{"formula": "HfZr2", "sg": "Cmcm", "case": "(001) surface, 10.1 Å film", "xc": "r²SCAN", "surface energy per unit area [J/m²]": 1.8}
{"formula": "TaNi6Ga", "sg": "P-6m2", "case": "neutral vacancy on the Ni sublattice (VNi) (site 1 of 2), 24-atom cell, μ_i = μ_i(pure element)", "xc": "HSE", "remark": "doubtful: it includes the strain energy of another functional's geometry", "energy of formation [eV]": 1.6}
{"formula": "LaZn2Al2", "sg": "I4/mmm", "xc": "r²SCAN", "N(E) within ~0.4 eV of E_F [states/eV per atom]": 0.292}
{"formula": "InAl2P2As", "sg": "P63mc", "case": "Ge dopant on an As site (GeAs), substitution level 1/8", "xc": "SCAN+rVV10", "remark": "doubtful: the moment doesn't fit the electron count, so bands are partly filled on this k-mesh", "calculated maximum gap around the Fermi energy [eV]": 0.462, "calculated energy gap between occupied and unoccupied states [eV]": 0.000}
{"formula": "LiInSe2", "sg": "R-3m", "xc": "HISS", "calculated bandgap energy [eV]": 1.9, "experiment": "LiInSe2 (Pna21): band gap = 2.86 eV"}
{"formula": "ZrCo2Zn", "sg": "Fm-3m", "xc": "optPBE-vdW", "N(E) within ~0.4 eV of E_F [states/eV per atom]": 0.554}
{"formula": "Sn5SSe4", "sg": "I4/mmm", "case": "(110) surface plane, 11.8 Å thick film", "xc": "DFT-LDA", "ionisation energy [eV]": 4.4}
{"formula": "In2Ga3P2As3", "sg": "Cm", "case": "Zn dopant on an In site (ZnIn) (next to 3 As and 1 P), substitution level 1/6", "xc": "GGA-PBEsol", "substitution energy E_sub [eV]": 0.1}
{"formula": "ZnO", "sg": "Pbca", "case": "(010) surface plane, 9.6 Å thick film", "xc": "vdW-DF2", "calculated bandgap energy [eV]": 1.3, "experiment": "bulk ZnO (P63mc): band gap = 3.3 eV (298 K)"}
{"formula": "CrB-type TaB", "case": "Cd dopant on a Ta site (CdTa), substitution level 1/14", "xc": "r²SCAN", "substitution energy E_sub [eV]": 4.8}
{"formula": "Y2Rh2In", "sg": "Immm", "xc": "GGA-PBEsol", "N(E) within ~0.2 eV of E_F [states/eV per atom]": 0.613, "isotropic shear modulus μ (Hill approximation) [GPa]": 35.29, "polycrystalline Young's modulus (Hill) [GPa]": 95.81, "polycrystalline Poisson's ratio ν (Hill average)": 0.358, "polycrystalline P-wave velocity [km s⁻¹]": 4.460, "speed of sound (shear waves, polycrystal) [km s⁻¹]": 2.100}
{"formula": "HgZn2Te3", "sg": "Cm", "case": "neutral Te-on-Hg antisite (TeHg), 30-atom cell, μ_i = μ_i(pure element)", "xc": "HSE", "remark": "doubtful: it includes the strain energy of another functional's geometry", "energy of formation [eV]": 2.2}